First-principles data

Compound, Space group, Method, Remark, Top optical phonon [cm⁻¹]
ordered Cd0.2Zn0.8S0.6Te0.4, "Imm2, orthorhombic", Stillinger-Weber (force field), without LO-TO splitting, 436
TiIrZnGa, F-43m, DFT-PBEsol, without LO-TO splitting, 255